First-principles data

MgCoGe (Pnma) was studied in derived from the RPA on formation and cohesion (on PBEsol's orbitals), where its formation energy per magnesium atom in the random phase approximation equals -0.82 eV.